Calculations on a surface Ga atom (bonded to 3 As, and to F of the adsorbate; 0.2 Å below the adsorbate-free surface's top heavy atom) beside reacted XeF2 (split into Xe (with no bond to the surface), F (on Ga) and F (on As)) on bare GaAs(110) (coverage 0.74 per nm²) with r2SCAN ΔSCF on r2SCAN+rVV10 geometries (remark: its lab check passed, but had no case like this; its calibration, in a metal, may not carry over; other products may be lower) yield a Ga 2p3/2 BE (vs. E$_{vac}$ of the adsorbate-free surface, one-point calibration to experiment) of 1121.78 eV.